[r²SCAN] BaSr₂(AsO₄)₂ (space group No. 166): total magnetic moment per atom = 0.00 μB/atom
[r2SCAN, intrinsic part, bands filled at 300 K] HfTa₁₁C₆ (space group No. 157) (remark: two meshes differ by 28): collinear spin Hall conductivity from r2SCAN with spins parallel to the spin current = 38 ħ/e S/cm
[r²SCAN] Fe₃Ru₃Al₄Si₆ (space group No. 118): calculated bandgap energy = 0.71 eV
[r²SCAN] CsAgF2 (space group P4/mmm): atomic volume = 21.3 Å3/atom
[r2SCAN+rVV10] Mn₆Al₅Si₆ (space group No. 25): maximum local moment m_max = 1.47 Bohr magnetons, spontaneous magnetization = 0.17 T, magnitude of the spin polarisation P at the Fermi energy = 100 %, energy change from FM to the most stable non-FM ordering = 7 meV per magnetic atom
[HSE] InGePS (space group No. 186): n-type Fermi surface complexity factor N_v*K* from HSE06 = 12.4, smallest principal electron effective mass (HSE06) = 0.32 mₑ, HSE06 electron effective mass along the heaviest direction = 1.18 mₑ, minimum vertical separation between the two lowest conduction bands near the CBM (HSE06) = 0.00 eV, assured N_v*K* for electrons (HSE06) = 2.9, assured m*_DOS,e (HSE06) = 0.73 mₑ
[r²SCAN] MgTiRuSn (space group No. 216): calculated bandgap energy = 1.05 eV
[r2SCAN's bands fitted to HSE06's (with spin-orbit coupling)] beta-RuP4 (space group P-1), temperature: 600, bands: hse06, carriers: holes, doping: 19: E_g of the adopted band structure in HSE06 with spin-orbit interaction = 1.92 eV
[r2SCAN+rVV10, from the optical spectrum] Hg8Te (space group P4/m): Drude plasma frequency = 5.74 eV
[r²SCAN] K₃Pb₅ThF₁₇ (space group No. 6): density = 6.68 g/cc, signed distance to the hull of all other phases (positive above) = 9 meV atom⁻¹, cohesive energy (E_coh) = 4.49 eV per atom
[r²SCAN] GaSbI₆ (space group No. 148): Ga EFG V_zz = 18.70 10²¹ V/m², Ga quadrupolar asymmetry parameter η_Q = 0.00, zero-field NQR transition frequency of Ga-69 = 38.67 MHz, C_Q(⁶⁹Ga) = 77.34 MHz
[r2SCAN+U] Cs₃Cu₅O₄ (space group No. 14): Γ_4ph/Γ_total of heat-carrying phonons at 300 K (r2SCAN+U, BTE) = 12.6 %
[Boltzmann equation in r2SCAN] strontium tellurite (space group No. 61), temperature: 300: ratio of maximum to minimum directional lattice thermal conductivity at 300 K from the Boltzmann transport equation with the r2SCAN functional = 1.15, mode-averaged phonon linewidth normalized by frequency at 300 K with the r2SCAN meta-GGA = 3.2 %, r2SCAN coherence fraction κ_C/(κ_P + κ_C) at 300 K = 24 %
[HSE] CuGeSiBAs₄ (space group No. 82): calculated minimum direct band gap = 0.55 eV, density = 5.17 g/cc, signed distance to the hull of all other phases (positive above) = 75 meV atom⁻¹
[r²SCAN] Cu₂Sn₂Si₃P₆ (space group No. 121): total magnetic moment per atom = 0.00 μB/atom
[r²SCAN] Hf₆BC₅ (space group No. 12): atomic volume = 12.7 Å3/atom
[r2SCAN+U] Ca₂AgNi₂(AsO₄)₃ (space group No. 14): formation enthalpy = -1.86 eV per atom
[r²SCAN] Ce₃MnC₃ (space group No. 63): density = 7.29 g/cc, signed distance to the hull of all other phases (positive above) = 26 meV atom⁻¹, cohesive energy (E_coh) = 5.71 eV per atom, density of states at the Fermi energy = 0.73 per eV per atom
[r²SCAN] Ba₂LaAs₂Br (space group No. 164), (011̄1)-oriented surface: surface energy σ = 0.52 J/m²
[HSE] trigonal Ge₅Sb₂Te₈: calculated minimum direct band gap = 0.51 eV
[HSE] ordered Hf₀.₃Ti₀.₇O₂ (space group No. 13): ε_∞ = 5.29, lowest zone-center optical phonon frequency = 48 1/cm, top of the phonon spectrum at Γ with the LO–TO correction applied = 873 1/cm
[r²SCAN] V2Au3N (space group P-3m1): G-modulus = 49 GPa, Young's modulus = 134 GPa
[Boltzmann equation in PET-MAD, on a structure that the potential relaxed and DFT didn't] Ag₃TaSe₄ (space group No. 215), temperature: 300: wave-like tunneling fraction of κ_L at 300 K from the Boltzmann transport equation with a machine learning potential = 7.04 %, relative contribution of four-phonon processes to the scattering of heat-carrying modes at 300 K, from the Boltzmann transport equation with a machine-learned potential = 37.2 %, phonon mean free path at 50% cumulative lattice thermal conductivity at 300 K (BTE, machine-learning potential) = 45.5 nm, phonon thermal conductivity along a at 300 K from the BTE with MLIP force constants = 1.29 W m⁻¹ K⁻¹, lattice contribution to the thermal conductivity along b at 300 K (Boltzmann transport, ML interatomic potential) = 1.29 W m⁻¹ K⁻¹, κ_ph ∥ c (300 K, BTE, ML potential) = 1.29 W m⁻¹ K⁻¹
[r²SCAN] In₂B₃Se₃ (space group No. 2): formation enthalpy = -0.36 eV per atom
[r²SCAN] Dy₂PCl₂ (space group No. 164): G-modulus = 16 GPa, Young's modulus = 40 GPa
[r²SCAN] boron monosulfide (space group No. 10): density = 2.61 g/cc, cohesive energy (E_coh) = 4.98 eV per atom
[r²SCAN] W15O42(PO4)2 (space group R-3), (0001) surface: surface energy σ = 0.12 J/m²
[r²SCAN] BaCu₂O₄ (space group No. 88): B_0 = 115 GPa
[r²SCAN] Si₂₆BC₂₄N (space group No. 6): total magnetic moment per atom = 0.00 μB/atom
[r2SCAN+U] FePt₂ScO₆ (space group No. 66): density = 8.62 g/cc
[r²SCAN] β-tantalum (space group No. 136), (001)-oriented surface: vacuum work function = 3.92 eV; vs expt.: Ta (Im-3m): work function 4.15 eV (single crystal, (001) face)
[r2SCAN+U] TiNbO4 (space group I41md): B_0 = 207 GPa